According to transition-state theory on r2SCAN+rVV10, a single cobalt adatom at the B-type step edge, with its triangular microfacet, on silver (111) (remark: this method missed its lab check on barriers; only a scale, as the barrier is under 3 kT) has a rate constant k(25 °C) per path for terrace hops of 2.3e+11 s⁻¹, a rate constant k(100 °C) per path for terrace hops of 3.6e+11 s⁻¹, a rate constant k(250 °C) per path for terrace hops of 6e+11 s⁻¹ and a rate constant k(400 °C) per path for terrace hops of 8e+11 s⁻¹.
At the transition-state theory on PBEsol level, a single gold adatom at the B-type step edge, with its triangular microfacet, on titanium (0001) (remark: the same calculation in r2SCAN+rVV10 missed its lab check on barriers; only a scale, as the barrier is under 3 kT) shows a rate constant k(100 °C) per path for terrace hops of 1.2e+11 s⁻¹, a rate constant k(250 °C) per path for terrace hops of 2.4e+11 s⁻¹ and a rate constant k(400 °C) per path for terrace hops of 3.7e+11 s⁻¹.
According to transition-state theory on r2SCAN+rVV10, a single Pd adatom at an A step (with a square microfacet) of Re(0001) (remark: this method missed its lab check on barriers) has a rate constant k(25 °C) per path for terrace hops of 2.2e+06 s⁻¹, a rate constant k(100 °C) per path for terrace hops of 3.6e+07 s⁻¹, a rate constant k(250 °C) per path for terrace hops of 8.8e+08 s⁻¹ and a rate constant k(400 °C) per path for terrace hops of 5.2e+09 s⁻¹.
At the transition-state theory on r2SCAN+rVV10 level, a single nickel adatom at the B-type step edge, with its triangular microfacet, on iridium (111) (remark: this method missed its lab check on barriers; the search for paths was incomplete; a saddle lies slightly off the traced path) shows a rate constant k(25 °C) per path for terrace hops of 1.2e+08 s⁻¹, a rate constant k(100 °C) per path for terrace hops of 9.1e+08 s⁻¹, a rate constant k(250 °C) per path for terrace hops of 9.1e+09 s⁻¹ and a rate constant k(400 °C) per path for terrace hops of 3.3e+10 s⁻¹.
At the transition-state theory on RPBE with r2SCAN+rVV10's prefactor level, a single Ag adatom at an A step (with a square microfacet) of Au(111) (remark: the same calculation in r2SCAN+rVV10 missed its lab check on barriers; only a scale, as the barrier is under 3 kT) shows a rate constant k(100 °C) per path for terrace hops of 8.1e+10 s⁻¹, a rate constant k(250 °C) per path for terrace hops of 1.8e+11 s⁻¹ and a rate constant k(400 °C) per path for terrace hops of 2.7e+11 s⁻¹.
According to transition-state theory on RPBE with PBEsol's prefactor, a single Al adatom at a close-packed step of Nb(110) (remark: the same calculation in r2SCAN+rVV10 missed its lab check on barriers; the slab's magnetism may be an artefact) has a rate constant k(25 °C) per path for terrace hops of 3.5e+08 s⁻¹, a rate constant k(100 °C) per path for terrace hops of 2.2e+09 s⁻¹, a rate constant k(250 °C) per path for terrace hops of 1.8e+10 s⁻¹ and a rate constant k(400 °C) per path for terrace hops of 5.7e+10 s⁻¹.
At the transition-state theory on r2SCAN+rVV10 level, a single Sn adatom at a close-packed step of Mo(110) (remark: this method missed its lab check on barriers; the slab's magnetism may be an artefact) shows a rate constant k(25 °C) per path for terrace hops of 28000 s⁻¹, a rate constant k(100 °C) per path for terrace hops of 1.1e+06 s⁻¹, a rate constant k(250 °C) per path for terrace hops of 6.7e+07 s⁻¹ and a rate constant k(400 °C) per path for terrace hops of 6.6e+08 s⁻¹.
According to transition-state theory on PBEsol, a single In adatom at a close-packed step of Ta(110) (remark: the same calculation in r2SCAN+rVV10 missed its lab check on barriers; only a scale, as the barrier is under 3 kT) has a rate constant k(250 °C) per path for terrace hops of 8e+10 s⁻¹ and a rate constant k(400 °C) per path for terrace hops of 1.5e+11 s⁻¹.